Computed values

bixbyite indium sesquioxide, O self-interstitial, charge +1, spin 1/2, about C1 symmetry, nucleus: In with 6 O at 2.12 to 2.24 Å, 4.62 Å from the atom with the most spin by r2SCAN on HSE06 geometries => quadrupole coupling eQVzz/h of ¹¹⁵In 138 MHz, net spin on the atom (in its Voronoi cell) 0.000 electrons
InGaZnO4 in P2/m, Sn on Ga's site next to a vacancy of Zn, Ga and Zn ordered in rows, charge 0, spin 1/2, about C1 symmetry, nucleus: In with 6 O at 2.13 to 2.21 Å, 2.2 Å from the atom with the most spin by DFT-HSE06 (remark: this charge is never the stable one) => quadrupole coupling eQVzz/h of ¹¹⁵In 145 MHz, field-gradient asymmetry η 0.31, net spin on the atom (in its Voronoi cell) -0.006 electrons, net s spin on the atom (in its PAW sphere) -0.005 electrons, net p spin on the atom (in its PAW sphere) -0.006 electrons, net d spin on the atom (in its PAW sphere) 0.002 electrons